DFT results

formula & symmetry & method & result \\
\hline
MoSi4C5 & R3m & r2SCAN & a-axis length 3.091 angstrom; c 39.30 angstrom; density 4.110 g/cc; average nearest-neighbour interatomic distance 1.899 angstrom; d$_{min}$(Si–first shell) 1.883 angstrom; longest Si bond length in the first coordination shell 1.913 angstrom \\
orthorhombic CoFe$_3$ & #65 & EAM (force field) & average volume per atom 11.5 Å³/atom \\